{"compound": "Lu2VCrO6", "space_group": "P4/mmm", "method": "SevenNet-0 (machine-learned potential)", "remark": "without LO-TO splitting", "highest optical phonon frequency at Γ [cm⁻¹]": 866}